| Compound | Symmetry | Case | Method | Result |
|---|---|---|---|---|
| ZrRu7 | Fm-3m | - | PET-OMat-S (machine-learned potential) | V/N 15 Å^3/atom |
| monoclinic Cu2SiS3 | Cc | +3.6% shear strain between [100] and [010] | DFT-PBEsol | hole eff. mass (directional harmonic avg.) 0.553 m_e; energy relative to the unstrained structure 2.941 meV per atom; shear stress 1.531 GPa |
| Sn3GeSi10 | R3m | - | DFT-HSE06 | calculated electronic band gap 0.6 eV |
| Ti3Ru4Sb | R-3m | - | DFT-r2SCAN | formation energy -0.7 eV atom⁻¹ |
| Mg2C3 | Pnnm | - | rSCAN | average electron effective mass 0.46 m_e |
| SmSnO | P4/nmm | - | DFT-HSE06 | electronic density of states near the Fermi level (within about 0.2 eV) 0.210 states/eV per atom; spin polarization P close to the Fermi level 11.33 %; largest single-site spin moment (m_max) 4.934 μ_B |
| In3PAs2 | Immm | - | r²SCAN+D4 | formation energy -0.1 eV atom⁻¹ |
| NaGaTe2 | P-4m2 | +1% biaxial strain in the (001) plane | HSE06+BSE | median photon energy of the optical transitions 3.994 eV |